Computed values

BaZrSe3 (space group Pnma), (100) surface
functional: r2SCAN+rVV10
surface formation energy: 0.61 J/m²

TiRuOsO6 (space group #102)
functional: r2SCAN+U
net spin moment: 0.00 μB per atom

Si3O4 (space group #3)
functional: r2SCAN meta-GGA
volume per atom: 14.1 A^3/atom

Cs2LiCu2Fe2TaSe8 (space group #3)
functional: r2SCAN meta-GGA
mass per unit volume: 4.45 g/cm^3
energy above the lowest-energy combination of other phases: 51 meV atom⁻¹
cohesion energy: 3.87 eV/atom